Computed values

Crystal, Symmetry, Theory, Result
orthorhombic TiMo2Si6, #21, DFT (PBEsol), distance from Mo to its farthest first-shell neighbor 2.716 angstrom
orthorhombic TaZrTi2O8, #35, DFT (PBEsol), largest single-site spin moment (m_max) 0.441 μB